compound	case	functional	remark	result
slab model of the antipolar orthorhombic Pbca ZrO2 (001) surface (free-standing, 5 cation layers)	Miller indices referred to a 10.1 × 5.3 × 5.1 Å cell, clean surface	r2SCAN+rVV10	not checked against measurements; the k-mesh can miss a band edge	χ (bulk CBM, two-surface average) 2.89 eV
unsupported (011) nanosheet comprising 8 cationic layers of m-HfO2 (P21/c)	H2O uptake: 4 per 37 Å² per face	one-shot HSE06 on r2SCAN+rVV10 orbitals and geometries	not checked against measurements; the lowest empty level may be a vacuum state; some molecules are loosely bound and turn easily; sensitive to the arrangement of H; the k-mesh can miss a band edge	average electron affinity (EA) of the top and bottom surfaces 0.64 eV; computed electronic band gap (counting any surface states) 5.35 eV
unsupported 6-cation-layer Hf0.5Zr0.5O2 (001) slab cleaved from the centrosymmetric orthorhombic Pbcn phase	orientation given in the axes of a 5.0 × 5.7 × 5.2 Å cell, Hf planes alternating with Zr planes, 1 H2O per surface, in-plane cell area 28 Å²	HSE06 on r2SCAN+rVV10 geometries	not checked against measurements; sensitive to the arrangement of H; the k-mesh can miss a band edge	χ (bulk CBM, two-surface average) 1.19 eV